Q: What does optB88-vdW give for IrSi2 (Pnnm)?
A: The V/N is 15.9 Å³ per atom.